## Si3CGe2 (I-4m2), -1.2% axial strain in the [110] direction
LDA results
V/N: 16.4 Å3/atom

## In3AgLa2 (P3m1)
WC results
V/N: 26.6 Å3/atom

## MgK2GeSe4 (I-42m), biaxially strained by +2.4% in the (110) plane
r2SCAN results
computed E_gap: 2.31 eV

## Zn4BeSeTe4 (Imm2)
r2SCAN results
static dielectric constant κ: 10.0